DFT results

With DFT-r2SCAN, we obtain for Sc4RhPd2Ga (R-3m) (remark: metallic, and in good metals electrons carry most of the heat) a bulk over shear modulus of 2.87, a longitudinal sound speed of 5.09 km/s, a transverse sound speed of 2.48 km/s, a mean sound speed of 2.79 km/s, a Debye temperature of 318 K and a minimum lattice thermal conductivity of 0.82 W/(m K).